First-principles data

- α-cristobalite SiO₂(101) surface with 4.9 single silanol groups per nm², band of the bend of OH bonded to Hf and Si (the lower in wavenumber of 2 such; one mode per cell) at the reacting site before the step Hf-O-H* + ZrCl4 → Hf-O-ZrCl3* + HCl (earlier: HfCl4 binds at O-H and loses Cl as HCl, then H2O replaces the grafted group's Cl with OH, releasing HCl (three times)), in-plane cell area of 1.6 nm²: rev-vdW-DF2 (remark: not checked against measurements; less sure, as it couples to atoms that were held) infrared band strength per cell for out-of-plane polarisation 22 km/mol
- otherwise H-covered Si0.25Ge0.75(001)-2×1, band of the umbrella of GeH3 bonded to Si (2 modes per cell) at the reacting site after the step Ge2H6(g) → GeH3* + GeH3* (at the two atoms of one dimer (bare Si and bare Si)), 2.5 nm² cell: r2SCAN+rVV10 (remark: not checked against measurements; this method's intensities are noisy on Si and Ge, and weak ones by twofold or more; the product may have lower forms) infrared band strength per cell for out-of-plane polarisation 150 km/mol
- adsorbate-free Si(001)-(2x1), band of the bend of SiH bonded to two Cl and Ge (the higher in wavenumber of 2 such; one mode per cell) at the reacting site after the step SiH2Cl2(g) → SiHCl2* + H* (at the two atoms of one dimer (bare Ge and bare Ge)), in-plane cell area of 2.4 nm²: PBEsol (remark: not checked against measurements; the product may have lower forms; rough, from few k-points) sum of the two in-plane components of the infrared intensity per cell 47 km/mol
- β-Si₃N₄(0001) (NH₂: 6.0 nm⁻², NH: 6.0 nm⁻²), band of the antisymmetric Si-H stretch of SiH2 bonded to I and N (one mode per cell) at the reacting site after the step N-H* + SiH2I2 → N-SiH2I* + HI, in-plane cell area of 1.5 nm²: r2SCAN+rVV10 (remark: not checked against measurements; the product may have lower forms) infrared band strength per cell for out-of-plane polarisation 0.2 km/mol
- bare AlN(10-10), band of the antisymmetric Al-N stretch of N bonded to three Al and Si (mixed with the skeletal bend at Al bonded to four N; one mode per cell) at the reacting site after the step SiMe3(NMe2) → SiMe3* + NMe2*, in-plane cell area of 0.9 nm²: rev-vdW-DF2 (remark: not checked against measurements; the product may have lower forms) infrared band strength per cell for out-of-plane polarisation 0.1 km/mol
- Ge(100)-(2×1) surface made up of H–Ge–Ge–OH dimers with all OH groups on one side of the row, band of the bend of OH bonded to Ge and Hf (the lower in wavenumber of 2 such; one mode per cell) at the reacting site after the step O-H* + HfCl4 → O-HfCl3* + HCl, in-plane cell area of 1.3 nm²: PBEsol (remark: not checked against measurements; the product may have lower forms; rough, from few k-points) sum of the two in-plane components of the infrared intensity per cell 90 km/mol
- bare α-Al2O3(0001), band of the C-H stretch of CH3 bonded to N (the highest in wavenumber of 3 such; one mode per cell) at the reacting site after the step SiMe3(NMe2) → SiMe3* + NMe2*, 1.4 nm² cell: PBEsol (remark: not checked against measurements; the product may have lower forms) infrared band strength per cell for out-of-plane polarisation 7.2 km/mol
- a-HfO₂ (6.7 OH/nm²), band of the bend of OH bonded to two Hf (the 4th highest in wavenumber of 5 such; 2 modes per cell), in-plane cell area of 1.2 nm²: PBEsol (remark: not checked against measurements; one small patch, and a learned potential made the glass) infrared band strength per cell for out-of-plane polarisation 53 km/mol
- hydroxylated bixbyite In₂O₃(111) surface with 3.4 bridging OH/nm², band of the rock of CH3 bonded to Si (the highest in wavenumber of 3 such; 3 modes per cell) at the reacting site after the step O-H* + SiMe3(NMe2) → O-SiMe3* + HNMe2, in-plane cell area of 1.8 nm²: PBEsol (remark: not checked against measurements; the product may have lower forms; rough, from few k-points) sum of the two in-plane components of the infrared intensity per cell 250 km/mol
- bare ruthenium (0001) substrate, band of the N-H stretch of NH bonded to N and two Ru (one mode per cell) at the reacting site after the step N2H4 → NHNH2* + H* (N2H4 dissociates at a bond to H), in-plane cell area of 1.0 nm²: r2SCAN+rVV10 (remark: not checked against measurements; the product may have lower forms) infrared band strength per cell for out-of-plane polarisation 4.1 km/mol
- hydroxylated (0001) surface of hexagonal La₂O₃ with 10.0 OH groups per square nanometer, band of the bend of OH bonded to three La (mixed with the skeletal bend at OH bonded to three La; antisymmetric La-O stretch of OH bonded to three La; the 6th highest in wavenumber of 6 such; 10 modes per cell), in-plane cell area of 1.2 nm²: rev-vdW-DF2 (remark: not checked against measurements; one of several forms of this termination; less sure, as it couples to atoms that were held) infrared band strength per cell for out-of-plane polarisation 46 km/mol
- bare Mo(110), band of the up-and-down vibration of H bonded to three Mo (mixed with the in-plane vibration of H bonded to three Mo; one mode per cell) at the reacting site after the step EtSH → SEt* + H* (EtSH dissociates at a bond to H), 1.1 nm² cell: rev-vdW-DF2 (remark: not checked against measurements; the product may have lower forms) infrared band strength per cell for out-of-plane polarisation 0.4 km/mol
- hydroxylated monoclinic ZrO2(-111), with 2.3 terminal OH, 2.3 bridging OH and 2.3 H2O per nm², band of the O-H stretch of hydrogen-bonded OH2 bonded to Zr (3 modes per cell), 1.3 nm² cell: rev-vdW-DF2 (remark: not checked against measurements) infrared band strength per cell for out-of-plane polarisation 18 km/mol